Crystal	Space group	System	Method	Result
intermetallic Sr$_2$PtCd$_3$Ga$_4$	P$\bar{4}$m2, tetragonal	-	r2SCAN	computed band gap 0.0 eV
GaAl4N2As3	I-4m2	-	PET-MAD-S 1.6 (machine-learned potential)	shear modulus (Hill average) 59.21 GPa; Young's modulus (Hill average) 148.7 GPa; elastic constant C11 185.2 GPa; elastic constant C12 47.17 GPa; elastic constant C13 75.84 GPa; elastic constant C33 145.4 GPa
Ni$_2$O$_7$PV	Cm, monoclinic	spins up-up-down	N12	net magnetic moment 0.1 μB/atom
Nb2MoWS6Se2	P1	-2% biaxial strain in the (001) plane	GFN1-xTB (tight binding)	volume 16 Å³/atom
Sc$_3$GaAl$_4$N$_8$ (scandium gallium aluminum nitride)	Cm, monoclinic	-	evGW0@r2SCAN	computed band gap 4.6 eV
omega-phase Ti	-	-0.5% uniaxial strain along [0001]	MEAM (force field)	energy relative to the unstrained cell 0.194 meV/atom; uniaxial stress, positive in tension -0.766 GPa
intermetallic Rb$_2$CaMgBi$_2$	P$\bar{4}$m2, tetragonal	-	HSE06	volume 39 Å³/atom
C$_3$H$_9$ClSi	P2$_1$/m, monoclinic	+3% biaxial strain in the (100) plane	HSE12s	computed smallest direct gap 7.242 eV